{"compound": "Fe6SSe5", "space_group": "Pm", "system": "sheet, 2 layers", "method": "DFT (LDA)", "remark": "doubtful", "calculated energy band gap [eV]": 0.00}